We ran DFT (r2SCAN) on Sb$_{Zn}$ (site 3 of 3) in tetragonal Zn$_{3}$P$_{2}$ (1-in-24 replacement) and found that its cell length a is 8.073 Å, its unit cell dimension c is 11.51 Å, its average distance from the dopant site to its 3 nearest neighbors is 2.662 Å and its lattice volume change on a per-atom basis is 2.575 %.
When As substituting for S (4-fold site) in YCuS2 [Pnma] (1 in 16) is calculated with DFT (r2SCAN), the cell length a is 13.58 Å, the length of lattice vector b is 3.941 Å, the unit cell dimension c is 6.243 Å, the average nearest-neighbor distance at the doped site is 2.351 Å and the lattice volume change on a per-atom basis is 0.865 %.
We ran DFT (r2SCAN) on a Hf-for-Ti substitution (site 1 of 2) in Ti₂WNbO₈ [Pmmm, orthorhombic] (substitution level 1/6) and found that its cell length a is 2.945 Å, its length of lattice vector b is 6.659 Å, its unit cell dimension c is 6.848 Å, its average distance from the dopant site to its 6 nearest neighbors is 2.073 Å and its lattice volume change on a per-atom basis is 1.681 %.
We ran DFT (r2SCAN) on ordered ZnS$_{0.375}$Se$_{0.625}$ [R3m, #160] and found that its cell length a is 3.932 Å and its unit cell dimension c is 77.13 Å.
When SnPt$_{3}$Se$_{8}$ [C2/m, #12] is calculated with r2SCAN+D3(BJ), the cell length a is 23.15 Å, the length of lattice vector b is 3.746 Å and the unit cell dimension c is 6.482 Å.
When V substituting for Ti in γ-TiAl [P4/mmm] (1 in 16) is calculated with DFT (r2SCAN), the cell length a is 2.802 Å, the unit cell dimension c is 4.058 Å, the average distance from the dopant site to its 12 nearest neighbors is 2.796 Å and the lattice volume change on a per-atom basis is -0.802 %.
We ran DFT (r2SCAN) on Rb$_{2}$OsF$_{6}$ [Fm$\bar{3}$m, #225] and found that its cell length a is 8.598 Å, its D$_{calc}$ is 4.966 g/cm^3, its average nearest-neighbor distance ⟨d$_{NN}$⟩ is 2.193 Å and its shortest interatomic distance is 1.949 Å.
We ran DFT (r2SCAN) on Co$_{Ni}$ in YNi$_{4}$Zn$_{8}$ [C2/m, #12] (1-in-8 replacement) and found that its cell length a is 9.805 Å, its length of lattice vector b is 8.457 Å, its unit cell dimension c is 4.993 Å, its average distance from the dopant site to its 10 nearest neighbors is 2.508 Å and its lattice volume change on a per-atom basis is -0.065 %.
When Si$_{Ga}$ in MgLaPd$_{2}$Ga [I$\bar{4}$m2, #119] (1-in-5 replacement) is calculated with DFT (r2SCAN), the cell length a is 4.174 Å, the unit cell dimension c is 11.67 Å, the average distance from the dopant site to its 8 nearest neighbors is 2.727 Å and the lattice volume change on a per-atom basis is -0.521 %.
We ran DFT (r2SCAN) on Ca2Cu3InGa4 [P-4m2] and found that its cell length a is 4.201 Å and its unit cell dimension c is 10.57 Å.
We ran hybrid DFT (HSE06) on LaTaO$_{4}$ [I4$_{1}$/a, #88] and found that its cell length a is 5.402 Å, its unit cell dimension c is 11.60 Å, its D$_{calc}$ is 7.533 g/cm^3, its average nearest-neighbor distance ⟨d$_{NN}$⟩ is 1.974 Å and its shortest interatomic distance is 1.868 Å.
We ran DFT-PBEsol on F$_{O}$ (site 2 of 2) in SrNi$_{4}$O$_{8}$ [R$\bar{3}$m, #166] (1-in-16 replacement) and found that its cell length a is 5.650 Å, its unit cell dimension c is 17.62 Å, its average distance from the dopant site to its 3 nearest neighbors is 2.217 Å and its lattice volume change on a per-atom basis is 0.223 %.
Experiment gives Na2CrO4 (orthorhombic, Cmcm) a density of 2.723 g/cm³ (298 K). When Na2CrO4 [I-42m] is calculated with hybrid DFT (HSE06), the cell length a is 5.502 Å, the unit cell dimension c is 8.164 Å, the D$_{calc}$ is 2.177 g/cm^3, the average nearest-neighbor distance ⟨d$_{NN}$⟩ is 1.825 Å and the shortest interatomic distance is 1.627 Å.
We ran DFT (r2SCAN) on S substituting for N (site 4 of 8) in Y3Sc5N8 [Cm] (1 in 16) and found that its cell length a is 21.77 Å, its length of lattice vector b is 3.327 Å, its unit cell dimension c is 5.753 Å, its average distance from the dopant site to its 6 nearest neighbors is 2.489 Å and its lattice volume change on a per-atom basis is 2.905 %.
When InBi$_{4}$Te$_{7}$ [P$\bar{3}$m1, #164] is calculated with r2SCAN+D3(BJ), the cell length a is 4.376 Å and the unit cell dimension c is 24.56 Å.
We ran DFT (r2SCAN) on Zn$_{Al}$ in Cs$_{2}$Al$_{2}$P$_{2}$O$_{9}$ [P$\bar{1}$, #2] (1-in-4 replacement) and found that its cell length a is 4.954 Å, its length of lattice vector b is 7.228 Å, its unit cell dimension c is 8.046 Å, its average distance from the dopant site to its 4 nearest neighbors is 1.907 Å and its lattice volume change on a per-atom basis is 0.906 %.
When Ge$_{As}$ in cobaltite (CoAsS) (1-in-8 replacement) is calculated with DFT (r2SCAN), the cell length a is 5.561 Å, the length of lattice vector b is 5.573 Å, the unit cell dimension c is 5.557 Å, the average distance from the dopant site to its 4 nearest neighbors is 2.369 Å and the lattice volume change on a per-atom basis is 0.152 %.
We ran DFT (r2SCAN) on Cu2GeS3 [Cm] and found that its cell length a is 6.472 Å, its length of lattice vector b is 11.11 Å and its unit cell dimension c is 3.748 Å.
When O$_{P}$ (site 1 of 2) in ordered GaP$_{0.5}$As$_{0.5}$ [Cm, #8] (+2% (010) biaxial strain ({110} of the parent cubic lattice), 12.5% O-doped) is calculated with DFT-PBEsol, the cell length a is 13.26 Å, the length of lattice vector b is 3.837 Å, the unit cell dimension c is 6.930 Å, the average distance from the dopant site to its 4 nearest neighbors is 2.161 Å and the lattice volume change on a per-atom basis is -1.210 %.
When Fe substituting for Ni in Mg3NiO4 [Pm-3m] (1 in 8) is calculated with DFT (r2SCAN), the cell length a is 4.194 Å and the lattice volume change on a per-atom basis is 0.385 %.
We ran DFT (r2SCAN) on Cu substituting for Si in Fe5Si3 [P63/mcm] (1 in 12) and found that its cell length a is 6.742 Å, its unit cell dimension c is 4.651 Å, its average distance from the dopant site to its 11 nearest neighbors is 2.491 Å and its lattice volume change on a per-atom basis is 1.163 %.
We ran DFT (r2SCAN) on CaLa2CSn [P2/m] and found that its cell length a is 5.053 Å, its length of lattice vector b is 5.211 Å and its unit cell dimension c is 5.205 Å.
When As$_{N}$ (site 4 of 4) in Nb$_{4}$W$_{3}$C$_{3}$N$_{4}$ [P3m1, #156] (x_As = 25%) is calculated with DFT (r2SCAN), the cell length a is 2.979 Å, the unit cell dimension c is 20.98 Å, the average distance from the dopant site to its 6 nearest neighbors is 2.578 Å and the lattice volume change on a per-atom basis is 7.459 %.
When TiMoGa [I4mm, #107] is calculated with DFT (r2SCAN), the cell length a is 3.298 Å and the unit cell dimension c is 8.545 Å.